Computed values

rocksalt LaTe (at the r2SCAN equilibrium geometry) was studied in LAK (remark: without dispersion, so weakly bound layers or chains may lie too far apart), where its Fermi velocity averaged over the Fermi surface equals 7.39 ×10⁵ m/s.
Within r2SCAN, cubic TiN (space group Fm-3m, #225) (uniaxial deformation normal to the (111) planes, Poisson effect suppressed) (remark: past the first instability in r2SCAN) is found to have a lowest phonon frequency at 15% tensile strain (small-supercell wavevectors, translational modes excluded, negative if imaginary) of -2.56 THz, a lowest phonon frequency at 24% tensile strain (small-supercell wavevectors, translational modes excluded, negative if imaginary) of -7.12 THz and a lowest phonon frequency at 36% tensile strain (small-supercell wavevectors, translational modes excluded, negative if imaginary) of -13.70 THz.
an O vacancy with added 2 H near the interface of amorphous HfO2 on amorphous InGa3Zn2O8 (6.3 Å into the amorphous InGa3Zn2O8 from interface 1) was studied in HISS (remark: one site in one model; a nearby site is lower; a lower state of another sort isn't counted; a lower structure may be missing; the passivant doesn't stay bonded at the defect; the defect moves or rebonds away from this site; includes a wider rearrangement of the stack; not checked against measurements), where its defect passivation energy, H2 molecule reference, mid-gap Fermi level of amorphous InGa3Zn2O8 (negative = energy released) equals -4.18 eV.
Within scalar-relativistic ωB97M-V, an isolated pair of neutral Ti and V atoms (lowest electronic state found, relative to the separate atoms) (remark: not checked against measurements) is found to have an interaction energy ΔE_int at 1.1 Å of 34.14 eV, an interaction energy ΔE_int at 1.2 Å of 19.30 eV, an interaction energy ΔE_int at 1.3 Å of 10.23 eV, an interaction energy ΔE_int at 1.4 Å of 4.725 eV, an interaction energy ΔE_int at 1.5 Å of 1.694 eV and an interaction energy ΔE_int at 1.6 Å of 0.264 eV.
Within r2SCAN+rVV10 with spin–orbit coupling, an adatom of F on free-standing monolayer arsenene (buckled honeycomb) (remark: such values missed their lab check) is found to have a transition level ε(-/0) measured from the VBM of 1.00 eV, a transition level ε(-/0) measured down from the CBM of 0.80 eV and a defect level ε(0/-1) with respect to the vacuum level of -4.55 eV.
Within LAK + Boltzmann transport, fcc Rh(100) under a thin melt-quenched SiO2 layer (layer of 39 atoms per nm², mean of 2 samples, 116 Å² surface cell) (remark: the same calculation in r2SCAN missed its lab check; a learned potential made the layer) is found to have a drift-momentum loss fraction 1 − p on electron scattering (specular = 0) of 0.864 and an excess resistivity × film thickness per surface, thick-film limit of 5.70 μΩ cm nm.
An O atom (bonded to 1 In and 2 Ga; 2.84 Å from the defect) at an O vacancy holding one H (charge -1; as H on metal; the missing O was bonded to 1 In, 1 Ga and 1 Zn; nearest metals In at 2.0 Å, Zn at 2.1 Å, Ga at 2.6 Å, Ga at 3.2 Å and Zn at 3.5 Å) in amorphous oxide with a metal composition of In:Ga:Zn = 1:2:1 was studied in LAK on r2SCAN geometries (remark: such values missed their lab check; a learned potential made the glass; metals trap two of the electrons, and in HSE06 such forms are almost never as stable as charge +1; includes a lasting rearrangement of the glass), where its nuclear quadrupole coupling constant C_Q of ¹⁷O equals 4.41 MHz.
TiSi (amorphous) (non-spin-polarized DFT) was studied in r2SCAN (remark: a learned potential made the glass), where its mean Bader charge of Si equals -1.16 e and its mean Bader charge of Ti equals 1.16 e.
Within PBEsol, Al at the Σ3 symmetric tilt boundary with (111) boundary plane and [1-10] tilt axis in fcc Rh (1 solute atom per 0.75 nm²) (remark: only its sign in r2SCAN was checked against measurements) is found to have an effect of solute on work of separation, per solute atom, Rice-Wang (positive = cohesion-enhancing, negative = embrittling), ground-state solute site on either fracture surface of -0.18 eV.
interstitial H in amorphous In-Zn oxide (In:Zn = 1:3) (153-atom sample no. 3, Fermi level at the conduction band minimum, against ½H2) was studied in HSE06 (remark: a learned potential made the glass; the activation energy is too high, to judge by measurements), where its sum of the lowest formation energy and the long-range migration barrier, charge +1 equals -0.14 eV.
the reaction Al(CH3)3* → Al(CH3)2* + CH3* on Al/Ni-terminated NiAl(110) precovered with 8.5 CO per nm² (slab cell with a surface area of 0.94 nm²) was studied in harmonic transition-state theory on r2SCAN+rVV10//rev-vdW-DF2 (remark: the same calculation in rev-vdW-DF2 missed its lab check on clean surfaces' barriers; the barrier may be far too high, as the top wasn't joined to the reactant; any barrier to entering the layer is left out; no saddle, as the path falls straight to the products), where its log10(sr) at 300 °C, with sr the reactive sticking coefficient without blocking by the layer equals -6.0.
Within PBEsol, cubic Laves phase HfNi2 (at the r2SCAN equilibrium geometry) is found to have a Fermi velocity averaged over the Fermi surface of 3.04 ×10⁵ m/s.
A C atom (in C9H17N2Zr; bonded to H, 2 C and Zr; one of 5 alike) of the adsorbed product of the step O-H* + ZrCp(NMe2)3 → O-Zr(C5H5)(NMe2)2* + HNMe2 on hydroxylated hexagonal La2O3(0001) with a surface OH concentration of 10.0 × 10¹⁴ cm⁻² (adsorbate coverage of 0.83 per nm²) was studied in HSE06 ΔSCF on r2SCAN+rVV10 geometries (remark: not checked against measurements; one of several forms of this termination; the surface is metastable, as it has a lower form; the product may have lower forms; a little less sure, as it converged slowly), where its core-level C 1s binding-energy shift (relative to C bonded to H, 2 C and Zr in gaseous ZrCp(NMe2)3) equals -1.42 eV.
Within PBE0-D3(BJ)//ωB97X-D3(BJ), gaseous TaCl3(OtBu) (name: (tert-butoxo)trichlorotantalum) (remark: not checked against measurements) is found to have a vertical ionization potential of 7.01 eV, an adiabatic ionisation energy of 6.15 eV, a vertical first electron affinity of 0.76 eV, an adiabatic electron affinity of 1.34 eV and a vertical photodetachment energy of the anion of 2.17 eV.
The nitrogen interstitial in α-quartz SiO2 (charge 0, spin 1/2, about C1 symmetry, nucleus: O with 2 Si at 1.60 to 1.61 Å, 2.65 Å from the atom with the most spin) was studied in PBEsol on HSE06 geometries, where its ¹⁷O A_iso equals -6.99 MHz, its oxygen-17 anisotropic hyperfine constant b, defined by A∥ = a + 2b equals -2.02 MHz, its ¹⁷O quadrupole coupling constant equals -5.39 MHz and its local spin population from Voronoi analysis equals 0.012 electrons.
Within r2SCAN, a vacancy of O next to a vacancy of O in beta-Ga2O3 (space group C2/m) (on the O site with 3 Ga neighbours at a mean 1.91 Å and the O site with 3 Ga neighbours at a mean 1.87 Å, net spin 1 μB at charge +3 and 0 μB at charge +2, in a metastable form at charge +3) (remark: one charge is never the lowest (negative U); the pair isn't bound at some charges; one charge would lose its carrier to a band; the host also self-traps holes; from an extrapolated curve; such barriers missed their lab check, and real ones can be far lower) is found to have a Marcus activation energy for hole capture by the defect in charge state +2 of 0.30 eV.